formula	symmetry	functional	result
ordered RuSb0.5As1.5	Pm, No. 6	r2SCAN with spin–orbit coupling	valence-band spin splitting 33 meV; conduction-band spin splitting 24 meV
Ba2AgAs	R-3m	r2SCAN with spin–orbit coupling	valence-band spin splitting 0.00 meV; valence-band spin-splitting strength α_v 0.00 eV Å; conduction-band spin splitting 0.00 meV; spin-splitting coefficient α_CB 0.00 eV Å
Ac2N2Te	C2/c, No. 15	r2SCAN with spin–orbit coupling	valence-band spin splitting 0.00 meV; valence-band spin-splitting strength α_v 0.00 eV Å; conduction-band spin splitting 0.00 meV; spin-splitting coefficient α_CB 0.00 eV Å
Cs2KGa9	I-4m2, No. 119	r2SCAN with spin–orbit coupling	valence-band spin splitting 30 meV; conduction-band spin splitting 2 meV
C20H10F10	P-1	r2SCAN with spin–orbit coupling	valence-band spin splitting 0.00 meV; valence-band spin-splitting strength α_v 0.00 eV Å; conduction-band spin splitting 0.00 meV; spin-splitting coefficient α_CB 0.00 eV Å
Ag3AuS2	R32, No. 155	r2SCAN with spin–orbit coupling	valence-band spin splitting 26 meV; conduction-band spin splitting 9 meV
C12H24CaCl2N6O7	C2, No. 5	r2SCAN with spin–orbit coupling	valence-band spin splitting 0.00 meV; conduction-band spin splitting 0.00 meV
SD-Li2PO2N	-	r2SCAN with spin–orbit coupling	valence-band spin splitting 0.00 meV; conduction-band spin splitting 0.00 meV
weberite-type Ag2MgInF7	-	r2SCAN with spin–orbit coupling	valence-band spin splitting 0.00 meV; valence-band spin-splitting strength α_v 0.00 eV Å; conduction-band spin splitting 0.00 meV; spin-splitting coefficient α_CB 0.00 eV Å
KCuAu2S2	C2/m, No. 12	r2SCAN with spin–orbit coupling	valence-band spin splitting 0.00 meV; valence-band spin-splitting strength α_v 0.00 eV Å; conduction-band spin splitting 0.00 meV; spin-splitting coefficient α_CB 0.00 eV Å
ordered Cs0.5Na0.5H	P4/nmm, No. 129	r2SCAN with spin–orbit coupling	valence-band spin splitting 0.00 meV; valence-band spin-splitting strength α_v 0.00 eV Å; conduction-band spin splitting 0.00 meV; spin-splitting coefficient α_CB 0.00 eV Å
YCl3	P-31c, No. 163	r2SCAN with spin–orbit coupling	valence-band spin splitting 0.00 meV; valence-band spin-splitting strength α_v 0.00 eV Å; conduction-band spin splitting 0.00 meV; spin-splitting coefficient α_CB 0.00 eV Å
ordered Cs0.75K0.25H	Cmmm, No. 65	r2SCAN with spin–orbit coupling	valence-band spin splitting 0.00 meV; valence-band spin-splitting strength α_v 0.00 eV Å; conduction-band spin splitting 0.00 meV; spin-splitting coefficient α_CB 0.00 eV Å
Na3SrB5O10	P-1, No. 2	r2SCAN with spin–orbit coupling	valence-band spin splitting 0.00 meV; valence-band spin-splitting strength α_v 0.00 eV Å; conduction-band spin splitting 0.00 meV; spin-splitting coefficient α_CB 0.00 eV Å
K2LiMgCl5	Cmc21, No. 36	r2SCAN with spin–orbit coupling	valence-band spin splitting 0.00 meV; conduction-band spin splitting 0.00 meV
ordered Y2CSe0.5S0.5	P-6m2, No. 187	r2SCAN with spin–orbit coupling	valence-band spin splitting 0.00 meV; conduction-band spin splitting 0.00 meV